{"formula": "monoclinic AlAs4BGaIn", "sg": "Pm", "xc": "r²SCANh+SOC", "computed energy gap [eV]": 1.01}
{"formula": "BaSrHfPtO6", "sg": "Cm", "xc": "PBEsol", "polycrystalline transverse sound velocity [km s⁻¹]": 2.598, "elastic-constant Debye temperature TD [K]": 368.3}
{"formula": "tetragonal Cs4F5Tl", "sg": "I4", "xc": "r²SCAN+D4", "lowest optical phonon frequency at Γ (imaginary shown as negative) [cm⁻¹]": 35.31, "relative permittivity εr (electronic contribution, averaged over directions)": 2.529, "long-wavelength index of refraction (isotropic average)": 1.590, "extraordinary minus ordinary refractive index": 0.002}
{"formula": "tetragonal AuCo", "sg": "P4/nmm", "xc": "OFR2", "net spin moment [μB per atom]": 0.87}